DFT results

At the SG4 level, Ge3P4 [P-43m, no. 215] shows a computed gap between filled and empty levels of 0.122 eV.
According to PBEsol, the point defect As_Cd in stannite-type Cu2CdSnTe4 (1 in 4) has a computed gap between filled and empty levels of 0.000 eV.
At the r2SCAN level, Bi substituting for Se in 1T-SnSe2 [P-3m1] (1 in 18) shows a computed gap between filled and empty levels of 0.000 eV.
At the r2SCANh level, the neutral point defect Li_i in LiLa2FeO6 [R-3, no. 148] (40-atom cell) (remark: not the ground state) shows a computed gap between filled and empty levels of 1.164 eV, a net spin moment of the cell of 11 μB and a largest spin moment on one atom of 2.705 μB.
According to GW (G0W0@r2SCAN), the point defect Mn_Li in Li3NbO4 [I-43m, no. 217] (1 in 12) has a computed gap between filled and empty levels of 1.865 eV.
According to PBEsol, a neutral Al-on-Ga antisite in Ga2Al2N3P [Cmm2] (32-atom cell) has a computed gap between filled and empty levels of 0.154 eV.
At the r2SCAN level, Ni substituting for Si in stannite Cu2ZnSiTe4 [I-42m] (1 in 4) shows a computed gap between filled and empty levels of 0.000 eV.
According to r2SCAN+rVV10, P substituting for O (site 2 of 2) in MgBi2O6 [P42/mnm] (1 in 24) has a computed gap between filled and empty levels of 0.000 eV.